Simulation summary

With HSE06, we obtain for a substitutional phosphorus impurity at the carbon site in rhombohedral MgTi2C in R3m, #160 (1 in 7) a DOS within ~0.4 eV of EF of 0.443 states/eV per atom. Calculations on a nanosheet of monoclinic ScOI (scandium oxyiodide) in C2/m, #12 (1 layer) with HSE06+D3 yield a cleavage energy of 0.16 J/m^2. With r²SCAN, we obtain for a (110) slab of tetragonal ordered Ta0.8Nb0.2Mo in P4/mmm, #123 (4.5 Å film) (remark: doubtful) a DOS within ~0.2 eV of EF of 1.344 states/eV per atom. With GGA-PBEsol, we obtain for a neutral vacant oxygen site (next to 1 Ag, 2 Pt and 1 Sc) in orthorhombic ScAgPtO4 in Imma, #74 (28-atom cell, from the pure elements) an E_f of 2.19 eV. Calculations on the neutral indium self-interstitial in monoclinic SrMg6In6 in C2/m, #12 (26-atom cell, from the pure elements) with r2SCAN+D3(BJ) (remark: doubtful) yield an E_f of 0.89 eV. Calculations on orthorhombic Gd3SbO7 in Cmcm, #63 with r2SCAN50 yield a calculated widest DOS gap near the Fermi level EF of 8.261 eV, a calculated HOMO-LUMO gap of 8.261 eV and a highest spin moment of any atom of 6.978 μB. Calculations on a (10-10) slab of rhombohedral V3W3Ge2 in R32, #155 (3.9 Å film) with GGA-PBEsol yield a DOS within ~0.2 eV of EF of 0.984 states/eV per atom. Calculations on a (10-11) slab of hexagonal TmH3 (thulium trihydride) in P6_3/mmc, #194 (8.3 Å film) with GGA-PBEsol (remark: doubtful: the cells may differ in a second way, such as a distortion that only some of them made, so their differences needn't come from the stated change) yield a work function of 3.83 eV. Calculations on Ca substituting for Y (15-fold site) in Y5Si3 in P63/mcm (10% Ca) with OFR2 yield a DOS within ~0.4 eV of EF of 0.597 states/eV per atom. Calculations on a substitutional bismuth impurity at the germanium site (site 2 of 2) in orthorhombic Zn3Ga2Ge3N8 in Cmm2, #35 (1 in 6) with GGA-PBEsol yield a ΔE_sub of 3.81 eV. With TM, we obtain for a substitutional chlorine impurity at the carbon site in vanadium aluminum carbide MAX phase in P6_3/mmc, #194 (1 in 8) (remark: doubtful: it includes the strain energy of another functional's geometry) a ΔE_sub of 3.71 eV. With HSE06, we obtain for a (110) slab of orthorhombic KO (potassium peroxide) in Cmce, #64 (9.6 Å film) a calculated E_gap of 2.42 eV. Experimentally, Ba2GeO4 (orthorhombic, Pnma) has a density of 5.71 g/cm³. With HSE06, we obtain for Ba2GeO4 in I4/mmm an a of 3.982 Å, a lattice constant c of 13.04 Å, a ρ_calc of 6.609 g/cc, an average nearest-neighbor distance ⟨dNN⟩ of 2.145 Å and a smallest interatomic separation of 1.861 Å. Calculations on a substitutional gallium impurity at the indium site (site 2 of 5) in triclinic In5AlPSb5 in P1, #1 (1 in 20) with r²SCAN yield a ΔE_sub of 0.27 eV. Calculations on a substitutional tin impurity at the titanium site in trigonal TiSi2 (titanium disilicide) in P3_212, #153 (1 in 9) with r²SCAN yield a DOS within ~0.4 eV of EF of 0.360 states/eV per atom. Calculations on a substitutional hafnium impurity at the zirconium site in cubic MgZr3N in Pm-3m, #221 (1 in 24) with r2SCAN+SOC yield a DOS within ~0.4 eV of EF of 0.514 states/eV per atom. Calculations on Hf substituting for V in Nb2VMo in F-43m (1 in 8) with vdW-DF3-opt2 yield a ΔE_sub of 0.30 eV. With GGA-PBEsol, we obtain for a (101) slab of tetragonal PtAuSn4 in P4/mmm, #123 (11.4 Å film) a surface energy γ of 0.54 J/m^2. With HSE06, we obtain for a neutral As-on-Ga antisite (site 1 of 3) in Ga3Al4P4As3 in R3m (42-atom cell) a calculated widest DOS gap near the Fermi level EF of 0.729 eV and a calculated HOMO-LUMO gap of 0.729 eV. Calculations on Sc2V2O7 in C2/m with GGA-PBEsol yield a volume of 12.6 Å^3/atom. With MACE-MPA-0 (machine-learned potential), we obtain for neutral antisite silicon on the platinum sublattice (site 2 of 3) in tetragonal Y2Pt4Ge3Si in P-4m2, #115 (30-atom cell, from the pure elements) an E_f of 1.24 eV. Calculations on a neutral vacant phosphorus site (site 3 of 4) in orthorhombic ordered InP0.875As0.125 in Pmmm, #47 (32-atom cell, from the pure elements) with r²SCAN yield an E_f of 0.01 eV. With GGA-PBEsol, we obtain for the (10-10) surface of Nb3CN2 in P-62m (17.8 Å film) a surface energy γ of 2.95 J/m^2. With r2SCAN+rVV10, we obtain for Cr substituting for Ti in ramsdellite TiO2 in Pnma (1 in 8) a total magnetization of the cell of 2 μB and a highest spin moment of any atom of 1.735 μB.